DFT results

formula, symmetry, case, theory, remark, result
(001)-oriented triclinic Au8ZnAl2 surface, P-1, 6.6 Å thick, PBEsol, -, density of states N(E) averaged over approximately EF ± 0.2 eV 0.325 states/eV per atom
(311)-oriented Cu3Au-type TiPt3 surface, -, 7.1 Å thick, PBEsol, -, density of states N(E) averaged over approximately EF ± 0.2 eV 0.705 states/eV per atom
(001)-oriented orthorhombic Ti2MoC3 surface, Pnma, 4.6 Å thick, HSE06, doubtful, density of states N(E) averaged over approximately EF ± 0.2 eV 0.305 states/eV per atom
(001)-oriented orthorhombic TaPt2Pd surface, Pmmn, 14.5 Å thick, r2SCAN, -, density of states N(E) averaged over approximately EF ± 0.2 eV 0.432 states/eV per atom
Zn3In, -, "(001) film, about 8 Å thick", HSE06, -, density of states N(E) averaged over approximately EF ± 0.2 eV 0.260 states/eV per atom
(010)-oriented monoclinic BaAgF6 surface, C2/m, 3.8 Å thick, r2SCAN, -, density of states N(E) averaged over approximately EF ± 0.2 eV 0.396 states/eV per atom
Ag3Cu, P4/nmm, "(100) surface, 8.5 Å film", mTASK, doubtful, density of states N(E) averaged over approximately EF ± 0.2 eV 0.319 states/eV per atom
(100)-oriented tetragonal ZrTiAs surface, I4/mmm, 7.5 Å thick, HISS, -, density of states N(E) averaged over approximately EF ± 0.2 eV 0.662 states/eV per atom
(010)-oriented monoclinic InSn3Bi surface, P21/m, 8.0 Å thick, HSE06, "doubtful: the cells may differ in a second way, such as a distortion that only some of them made, so their differences needn't come from the stated change", density of states N(E) averaged over approximately EF ± 0.2 eV 0.304 states/eV per atom
(110)-oriented monoclinic TaNb10 surface, C2/m, 9.6 Å thick, r2SCAN, -, density of states N(E) averaged over approximately EF ± 0.2 eV 1.010 states/eV per atom
(10-10)-oriented hexagonal HfN surface, P63/mmc, 8.1 Å thick, HISS, doubtful, density of states N(E) averaged over approximately EF ± 0.2 eV 0.250 states/eV per atom
(001)-oriented orthorhombic Pd8Zn2As surface, Immm, 19.7 Å thick, r2SCAN+SOC, -, density of states N(E) averaged over approximately EF ± 0.2 eV 0.398 states/eV per atom
(010)-oriented monoclinic La3Au2Si4 surface, C2/m, 6.4 Å thick, r2SCAN, -, density of states N(E) averaged over approximately EF ± 0.2 eV 0.540 states/eV per atom
L12 Ni3Sn, -, -, PBEsol, -, density of states N(E) averaged over approximately EF ± 0.2 eV 0.700 states/eV per atom; average Fermi velocity 1.506 10⁵ m/s
(100)-oriented tetragonal ZrPd5Ag2 surface, I4/mmm, 8.1 Å thick, HSE12, -, density of states N(E) averaged over approximately EF ± 0.2 eV 0.169 states/eV per atom
tetragonal Sc4Ru3Si, P4/mmm, -, SG4, -, density of states N(E) averaged over approximately EF ± 0.2 eV 0.534 states/eV per atom